DFT results

With PBE0-D3(BJ)//ωB97X-D3(BJ), we obtain for the gas-phase ion-pair dissociation e⁻ + ZrCl3I → ZrCl3⁺ + I⁻ + e⁻ (remark: not checked against measurements) a thermochemical threshold energy at 0 K of 8.26 eV.
Calculations on the NH3⁺ + LaCl3 + 2e⁻ fragmentation channel of gas-phase LaCl3(NH3) under electron impact with ωB97M-V//ωB97X-D3(BJ) (remark: not checked against measurements) yield a thermochemical threshold energy at 0 K of 11.35 eV.
With CCSD(T)//ωB97X-D3(BJ), we obtain for the gas-phase dissociative ionization e⁻ + AlMe2(iBu) → AlMe2 + iBu⁺ (rearranged) + 2 e⁻ (remark: not checked against measurements) a thermochemical threshold energy at 0 K of 9.98 eV.
Calculations on the gas-phase ion-pair formation e⁻ + Ir(MeCp)(C2H4) → Ir(C2H4)⁺ + MeCp⁻ + e⁻ with B2GP-PLYP-D3(BJ)//ωB97X-D3(BJ) (remark: not checked against measurements) yield a thermochemical threshold energy at 0 K of 10.13 eV.
Calculations on electron-impact dissociative attachment of ZrCl3(OCH2CF3) gas forming ZrCl2(OCH2CF3) and Cl⁻ with ωB97M-V//ωB97X-D3(BJ) (remark: not checked against measurements) yield a thermochemical threshold energy at 0 K of 1.36 eV.
With B2GP-PLYP-D3(BJ)//ωB97X-D3(BJ), we obtain for the gas-phase ion-pair formation e⁻ + Co(allyl)(CO)2 → Co(allyl)(CO)⁻ + CO⁺ + e⁻ (remark: not checked against measurements; the double hybrid and the other functionals disagree; spin-contaminated) a thermochemical threshold energy at 0 K of 16.07 eV.
Calculations on the gas-phase ion-pair formation e⁻ + SiCl(OMe)2 → SiCl(OMe)⁻ + OCH3⁺ (rearranged) + e⁻ with r2SCAN-D4//ωB97X-D3(BJ) (remark: not checked against measurements) yield a thermochemical threshold energy at 0 K of 9.78 eV.
Calculations on fragmentation of a free InH molecule into the In⁻ anion and atomic hydrogen upon electron capture with ωB97M-V//ωB97X-D3(BJ) (remark: not checked against measurements; an atom's spin-orbit lowering may be too small) yield a thermochemical threshold energy at 0 K of 2.24 eV.
Calculations on the gas-phase dissociative electron attachment e⁻ + IrCp(CO)(CNMe) → Ir(CO)(CNMe) + Cp⁻ (CNMe: methyl isocyanide) with B2GP-PLYP-D3(BJ)//ωB97X-D3(BJ) (remark: not checked against measurements) yield a thermochemical threshold energy at 0 K of 2.26 eV.
Calculations on the gas-phase dissociative electron attachment e⁻ + Ge(NH2)4 → Ge(NH2)3 + NH2⁻ with B2GP-PLYP-D3(BJ)//ωB97X-D3(BJ) (remark: not checked against measurements) yield a thermochemical threshold energy at 0 K of 3.12 eV.
With ωB97M-V//ωB97X-D3(BJ), we obtain for the gas-phase dissociative ionization e⁻ + BMeCl2 → BMeCl⁺ + Cl + 2 e⁻ (remark: not checked against measurements) a thermochemical threshold energy at 0 K of 11.82 eV.
Calculations on the gas-phase dissociative ionization e⁻ + NEt3 → NEt2⁺ (rearranged) + C2H5 + 2 e⁻ (parent molecule: triethylamine) with B2GP-PLYP-D3(BJ)//ωB97X-D3(BJ) (remark: this method's mean absolute error is over its lab check's limit) yield a thermochemical threshold energy at 0 K of 8.12 eV.
Calculations on the gas-phase dissociative ionization e⁻ + n-C4H10 → nBu + H⁺ + 2 e⁻ (parent molecule: butane) with r2SCAN-D4//ωB97X-D3(BJ) yield a thermochemical threshold energy at 0 K of 17.66 eV.
With PBE0-D3(BJ)//ωB97X-D3(BJ), we obtain for the gas-phase dissociative electron attachment e⁻ + GaMe2(NiPr2) → GaMe2 + NiPr2⁻ (remark: not checked against measurements) a thermochemical threshold energy at 0 K of 2.56 eV.
With PBE0-D3(BJ)//ωB97X-D3(BJ), we obtain for the gas-phase dissociative ionization e⁻ + BH(NEt2) → BH + NEt2⁺ (rearranged) + 2 e⁻ (remark: not checked against measurements) a thermochemical threshold energy at 0 K of 10.00 eV.
With r2SCAN-D4//ωB97X-D3(BJ), we obtain for the gas-phase dissociative electron attachment e⁻ + AlMe(dmae) → Al(dmae) + CH3⁻ (dmae: 2-dimethylaminoethoxo) (remark: not checked against measurements) a thermochemical threshold energy at 0 K of 2.04 eV.
Calculations on the gas-phase dissociative ionization e⁻ + MoO2Cl2(AsH3) → MoO2Cl(AsH3)⁺ + Cl + 2 e⁻ with B2GP-PLYP-D3(BJ)//ωB97X-D3(BJ) (remark: not checked against measurements) yield a thermochemical threshold energy at 0 K of 10.88 eV.
Calculations on the gas-phase ion-pair formation e⁻ + SnH2(OMe2) → SnH(OMe2)⁺ + H⁻ + e⁻ with ωB97M-V//ωB97X-D3(BJ) (remark: not checked against measurements) yield a thermochemical threshold energy at 0 K of 7.94 eV.
With CCSD(T)//ωB97X-D3(BJ), we obtain for the dissociative attachment process e + HNO3 → H + NO3⁻ in the gas phase (parent molecule: nitric acid) (remark: not checked against measurements) a thermochemical threshold energy at 0 K of 0.41 eV.
With ωB97M-V//ωB97X-D3(BJ), we obtain for the gas-phase dissociative electron attachment e⁻ + SnFCl2 → SnCl2⁻ + F (remark: not checked against measurements) a thermochemical threshold energy at 0 K of 1.28 eV.
Calculations on the dissociative (e,2e) reaction of gas-phase NiF3 leading to neutral NiF2 and the F⁺ ion with r2SCAN-D4//ωB97X-D3(BJ) (remark: not checked against measurements) yield a thermochemical threshold energy at 0 K of 20.03 eV.
Calculations on the dissociative attachment process e + FeI3 → I + FeI2⁻ in the gas phase with CCSD(T)//ωB97X-D3(BJ) (remark: not checked against measurements; some of this molecule's thresholds have a large triples correction) yield a thermochemical threshold energy at 0 K of -0.94 eV.
With ωB97M-V//ωB97X-D3(BJ), we obtain for the gas-phase ion-pair dissociation e⁻ + SiF3 → SiF2⁺ + F⁻ + e⁻ (remark: not checked against measurements) a thermochemical threshold energy at 0 K of 11.73 eV.
Calculations on dissociative ionization of gas-phase TaO(OH)3 by electron impact to give Ta(OH)3⁺ + O + 2e⁻ with CCSD(T)//ωB97X-D3(BJ) (remark: not checked against measurements) yield a thermochemical threshold energy at 0 K of 14.40 eV.